Calculated properties

Formula	Space group	Theory	Result
monoclinic C₇H₇NO	P2₁/c, #14	r2SCAN+rVV10	per-atom electron population of the occupied N(2p) states 3.0; band center ε_2p − E_VBM of occupied N states -6.07 eV
orthorhombic K₂LiLuAs₂	Ibam, #72	r2SCAN+rVV10	per-atom electron population of the occupied K(3p) states 6.0; band center ε_3p − E_VBM of occupied K states -14.53 eV; per-atom electron population of the occupied Lu(5d) states 2.0; per-atom electron population of the occupied Lu(4f) states 14; band center ε_4f − E_VBM of occupied Lu states -4.34 eV; per-atom electron population of the occupied As(4s) states 1.6
AuVTe4	P21/c	r2SCAN+rVV10	per-atom electron population of the occupied Te(5p) states 4.3; normalized first moment of the occupied Te 5p projected density of states about EF -3.56 eV
triclinic C₁₈H₂₈CoN₆O₁₂	P1̄, #2	r2SCAN+rVV10	per-atom electron population of the occupied N(2p) states 3.3; band center ε_2p − E_VBM of occupied N states -5.90 eV; per-atom electron population of the occupied H(1s) states 0.6; band center ε_1s − E_VBM of occupied H states -6.72 eV; per-atom electron population of the occupied Co(3d) states 7.2; band center ε_3d − E_VBM of occupied Co states -1.70 eV
(C3H5ON2)(NO3)	Cc	r2SCAN+rVV10	per-atom electron population of the occupied N(2p) states 2.8; band center ε_2p − E_VBM of occupied N states -6.76 eV
Ba5Sr3Ni2	Ibam	DFT-r2SCAN	per-atom electron population of the occupied Ba(5p) states 6.0; normalized first moment of the occupied Ba 5p projected density of states about EF -14.42 eV; per-atom electron population of the occupied Ni(3d) states 9.2; normalized first moment of the occupied Ni 3d projected density of states about EF -1.38 eV
orthorhombic BaLaPt₁₀	Pmmm, #47	DFT-r2SCAN	per-atom electron population of the occupied Ba(5p) states 6.0; normalized first moment of the occupied Ba 5p projected density of states about EF -12.63 eV; per-atom electron population of the occupied La(5d) states 1.9; normalized first moment of the occupied La 5d projected density of states about EF -3.38 eV; per-atom electron population of the occupied La(4f) states 0.2; normalized first moment of the occupied La 4f projected density of states about EF -2.13 eV
ZrPO4	Cm	DFT-r2SCAN	per-atom electron population of the occupied Zr(4d) states 1.8; band center ε_4d − E_VBM of occupied Zr states -4.24 eV; per-atom electron population of the occupied P(3p) states 1.4; band center ε_3p − E_VBM of occupied P states -4.81 eV; per-atom electron population of the occupied O(2p) states 5.0; band center ε_2p − E_VBM of occupied O states -3.72 eV
orthorhombic Ag₇S₂ClF₂	Imm2, #44	DFT-r2SCAN	per-atom electron population of the occupied F(2p) states 5.7; band center ε_2p − E_VBM of occupied F states -3.77 eV
C17H12I2N2O2	C2	r2SCAN+rVV10	per-atom electron population of the occupied C(2p) states 2.7; band center ε_2p − E_VBM of occupied C states -5.38 eV; per-atom electron population of the occupied H(1s) states 0.7; band center ε_1s − E_VBM of occupied H states -6.20 eV; per-atom electron population of the occupied O(2p) states 4.6; band center ε_2p − E_VBM of occupied O states -3.88 eV
SnP3O9	P-6c2	DFT-r2SCAN	per-atom electron population of the occupied O(2p) states 4.7; band center ε_2p − E_VBM of occupied O states -5.98 eV
tetragonal ScZr₂AuN	P4/mmm, #123	DFT-r2SCAN	per-atom electron population of the occupied Sc(3d) states 1.8; normalized first moment of the occupied Sc 3d projected density of states about EF -2.23 eV; per-atom electron population of the occupied Zr(4d) states 2.9; normalized first moment of the occupied Zr 4d projected density of states about EF -2.36 eV; per-atom electron population of the occupied Au(5d) states 9.5; normalized first moment of the occupied Au 5d projected density of states about EF -4.84 eV
monoclinic Ag₂HgGeSe₂S₂	C2, #5	r2SCAN+rVV10	per-atom electron population of the occupied Ag(4d) states 9.8; band center ε_4d − E_VBM of occupied Ag states -3.31 eV; per-atom electron population of the occupied Hg(5d) states 10; band center ε_5d − E_VBM of occupied Hg states -6.82 eV; per-atom electron population of the occupied Ge(4s) states 1.3; band center ε_4s − E_VBM of occupied Ge states -10.27 eV
MgCu5Zn2	P4/mmm	DFT-r2SCAN	per-atom electron population of the occupied Cu(3d) states 9.8; normalized first moment of the occupied Cu 3d projected density of states about EF -3.21 eV; per-atom electron population of the occupied Zn(3d) states 10; normalized first moment of the occupied Zn 3d projected density of states about EF -7.60 eV
Ta4Ru5Ge	P4/mmm	DFT-r2SCAN	per-atom electron population of the occupied Ta(5d) states 3.8; normalized first moment of the occupied Ta 5d projected density of states about EF -3.45 eV; per-atom electron population of the occupied Ru(4d) states 7.3; normalized first moment of the occupied Ru 4d projected density of states about EF -3.35 eV; per-atom electron population of the occupied Ge(4s) states 1.3; normalized first moment of the occupied Ge 4s projected density of states about EF -10.29 eV
orthorhombic PbMgMn₂F₈	Cmmm, #65	r2SCAN+U	per-atom electron population of the occupied F(2p) states 5.7; band center ε_2p − E_VBM of occupied F states -4.06 eV
orthorhombic CaYPtGa	Amm2, #38	DFT-r2SCAN	per-atom electron population of the occupied Y(4d) states 2.0; normalized first moment of the occupied Y 4d projected density of states about EF -2.27 eV; per-atom electron population of the occupied Pt(5d) states 9.1; normalized first moment of the occupied Pt 5d projected density of states about EF -3.46 eV; per-atom electron population of the occupied Ga(4s) states 1.5; normalized first moment of the occupied Ga 4s projected density of states about EF -6.29 eV
orthorhombic Sc₃Mg₄Au₄	Immm, #71	DFT-r2SCAN	per-atom electron population of the occupied Sc(3d) states 1.9; normalized first moment of the occupied Sc 3d projected density of states about EF -1.98 eV; per-atom electron population of the occupied Au(5d) states 9.7; normalized first moment of the occupied Au 5d projected density of states about EF -5.27 eV
BaCoO2Br	Cmcm	r2SCAN+U	per-atom electron population of the occupied Br(4p) states 5.8; band center ε_4p − E_VBM of occupied Br states -1.20 eV
M'-holmium tantalate	-	DFT-r2SCAN	per-atom electron population of the occupied Ho(5d) states 1.1; band center ε_5d − E_VBM of occupied Ho states -2.88 eV; per-atom electron population of the occupied Ta(5d) states 2.3; band center ε_5d − E_VBM of occupied Ta states -3.53 eV; per-atom electron population of the occupied O(2p) states 4.9; band center ε_2p − E_VBM of occupied O states -2.18 eV
monoclinic Cs₂Sn₂Sb₂Te	C2/m, #12	r2SCAN+rVV10	per-atom electron population of the occupied Cs(5p) states 6.0; normalized first moment of the occupied Cs 5p projected density of states about EF -9.58 eV; per-atom electron population of the occupied Sn(5s) states 1.6; normalized first moment of the occupied Sn 5s projected density of states about EF -7.16 eV; per-atom electron population of the occupied Sn(5p) states 2.3; per-atom electron population of the occupied Sb(5s) states 1.7
Ag3(SeO4)F	P-43m	DFT-r2SCAN	per-atom electron population of the occupied Ag(4d) states 9.9; band center ε_4d − E_VBM of occupied Ag states -1.30 eV; per-atom electron population of the occupied Se(4p) states 1.4; band center ε_4p − E_VBM of occupied Se states -6.99 eV; per-atom electron population of the occupied O(2p) states 4.9; band center ε_2p − E_VBM of occupied O states -4.11 eV
NbCrAlC	P63mc	DFT-r2SCAN	per-atom electron population of the occupied Nb(4d) states 4.1; normalized first moment of the occupied Nb 4d projected density of states about EF -3.00 eV; per-atom electron population of the occupied Cr(3d) states 5.0; normalized first moment of the occupied Cr 3d projected density of states about EF -2.48 eV; per-atom electron population of the occupied Al(3p) states 2.2; normalized first moment of the occupied Al 3p projected density of states about EF -3.12 eV
hexagonal V₃Sb₂S₆	P6₃/mcm, #193	DFT-r2SCAN	per-atom electron population of the occupied S(3p) states 4.5; normalized first moment of the occupied S 3p projected density of states about EF -3.86 eV